Computed values

* orthorhombic Ni₅Pt₆Si (010) surface in Cmmm, 17.3 Å film: r²SCAN specific surface energy 2.3 J/m^2
* monoclinic SnTe₅ (100) surface in P2/m, 16.4 Å film: r2SCAN+D3(BJ)-ATM specific surface energy 0.4 J/m^2
* rocksalt ThC (001) surface in Fm-3m, 10.6 Å film: PBEsol specific surface energy 1.0 J/m^2
* rutile HfO₂ (001) surface, 8.0 Å film: PBEsol specific surface energy 2.2 J/m^2